PET-OMat-S (machine-learned potential) predicts that Cr3Na3GeO8 (P2/m, No. 10) (uniaxial strain ε = +1% along [010]) has a strain-induced change in total energy of 0.871 meV per atom and a uniaxial stress σ (positive in tension) of 2.458 GPa.

RPBE+D3 predicts that C15b SnCu4Mg (external pressure of 4 GPa) has a volume per atom of 13.9 Å³/atom.

DFT-PBE gives monoclinic NaOH (P2_1/m, No. 11) (uniaxial strain ε = -1% along [100]) (remark: without LO-TO splitting) a highest phonon wavenumber at q = 0 (without LO–TO splitting) of 3716 cm^-1.

MACE-MPA-0 (machine-learned potential) gives TiHfSe4 (P2_1/m, No. 11) a bulk modulus B of 49 GPa.

DFT-PBE gives rock-salt RbBr (Fm-3m) a total (electronic + ionic) dielectric constant of 5.7. Experimentally, it has a static permittivity of 5 (at 2 MHz).

PBE+SOC gives bcc W a mean density of states in a window of roughly ±0.2 eV centred on EF of 0.433 states/eV per atom and an average electron speed at the Fermi level of 8.124 10⁵ m/s.

DFT-PBE predicts that GaAl2PAs2 (Imm2) has a harmonic mean of the directional hole effective masses of 0.220 m_e.

rev-vdW-DF2 predicts that Sn5Ge3O8 (Cm, No. 8) (remark: doubtful: the cell's symmetry or starting geometry may have kept it from a lower structure) has an E_f of -1.26 eV per atom.

DFT-PBE predicts that Ti3GeO8 (Cmmm) (-1.2% biaxial strain in the (010) plane) has an average electron effective mass of 0.86 m_e.

DFT-PBE predicts that SnBaO2S (P4/mmm, No. 123) (external pressure of 6 GPa) (remark: doubtful) has a mean density of states in a window of roughly ±0.2 eV centred on EF of 0.062 states/eV per atom.

DFT-PBEsol gives ScZnAlO4 (R3m) (-3% biaxial strain in the (0001) plane, other dimensions held) a lowest zone-centre optic mode frequency (negative when imaginary) of 100.8 cm^-1.

revTPSS gives NiCoSi4 (R-3m, No. 166) (+1.5% [0001] uniaxial strain, lateral dimensions fixed) a mean density of states in a window of roughly ±0.2 eV centred on EF of 0.180 states/eV per atom.

DFT (LDA) predicts that GaPt6Sb (P4/mmm, No. 123) has a mean density of states in a window of roughly ±0.2 eV centred on EF of 0.416 states/eV per atom.

EAM (force field) predicts that AuPdCoFe3 (Amm2, No. 38) has a polycrystalline shear modulus in the Voigt-Reuss-Hill approximation of 47.10 GPa and a VRH-averaged elastic modulus E of 128.4 GPa.

PW91 predicts that V8Ni3Co (Pm-3m, No. 221) has a net spin moment of 0.00 Bohr magnetons per atom.

HSE06@PBE predicts that Al2PAs (Cm) (-0.8% biaxial strain in the (001) plane) has a calculated bandgap of 2.14 eV.

GW (G0W0@PBEsol) predicts that PbSrF4 (R-3m, No. 166) has a calculated bandgap of 7.01 eV.

MACE-MPA-0 (machine-learned potential) gives ScAsO4 (I4_1/a, No. 88) (remark: without LO-TO splitting) a highest phonon wavenumber at q = 0 (without LO–TO splitting) of 755 cm^-1.

MACE-MPA-0 (machine-learned potential) predicts that RuMoSi (F-43m, No. 216) (remark: without LO-TO splitting) has a highest phonon wavenumber at q = 0 (without LO–TO splitting) of 281 cm^-1.

PET-OMat-S (machine-learned potential) predicts that ZnPb2S2Se (Cm, No. 8) (remark: doubtful: the cell's symmetry or starting geometry may have kept it from a lower structure; without LO-TO splitting) has a highest phonon wavenumber at q = 0 (without LO–TO splitting) of 235 cm^-1.

PET-OMAD-S (machine-learned potential) predicts that CdScGe (P6_3mc, No. 186) has a volume per atom of 19.1 Å³/atom.

HSE06@PBE predicts that an isolated sheet of GaS (biaxial strain ε∥ = -3%) has an electron affinity χ of 3.40 eV.

r2SCAN+SOC gives Cs3P (Fm-3m, No. 225) (external pressure of 2 GPa) a polycrystalline shear modulus in the Voigt-Reuss-Hill approximation of 6.45 GPa, a VRH-averaged elastic modulus E of 17.79 GPa, a c11 of 25.71 GPa, a c12 of 24.21 GPa and a c44 of 18.05 GPa.

PET-OMAD-S (machine-learned potential) gives Mg3B5C (Amm2, No. 38) a volume per atom of 9.1 Å³/atom.